Computed values

When a Pd dopant on an Al site in cubic InAl₃P₄ (P-43m) (ordered alloy) is calculated with HSE, the distance from the Pd atom to its nearest neighbour, P (charge -2) is 2.38 Å and the displacement of the Pd atom from the lattice site (charge -2) is 0.01 Å.